First-principles data

DFT-r2SCAN gives the (110) facet of Cl2 I1 Rb1 Sn1 (P1̄, #2) (9.2 Å film) a conduction band minimum below the vacuum level of 2.77 eV.